- HfTiSe2Te2 (#6): r2SCAN+D3(BJ) density of states within about 0.2 eV of the Fermi level 0.275 states/eV per atom
- NbMoReS6 (#8), free-standing 2D crystal, thickness of 3 layers: DFT (PBE) theoretical band gap 0.6 eV
- Sc2AlN3 (#139), (110) slab, thickness t = 11.0 Å: r2SCANh electron affinity 2.3 eV
- BN, Se substituting for N in a sheet, 1 in 16: DFT (PBEsol) (remark: doubtful) ionization potential 3.1 eV